DFT results

MgAu2Sn in P4/mmm | GGA-PBEsol (remark: without LO-TO splitting) | highest optical phonon frequency at Γ 212 1/cm
PtSn₂Zr₂S₁₀ in P3̄m1, #164 | HSE | computed E_g (direct) 1.987 eV
A15 trichromium silicide, biaxially strained by -3.6% in the (110) plane, cell otherwise fixed | DFT-LDA | computed energy band gap 0.0 eV; vs experimental value: unstrained Cr3Si (A15, Pm-3n): band gap 0 eV (metallic, no gap)
GaAuBa₄ in P4/mmm, #123 | GGA-PBEsol (remark: without LO-TO splitting) | highest optical phonon frequency at Γ 113 1/cm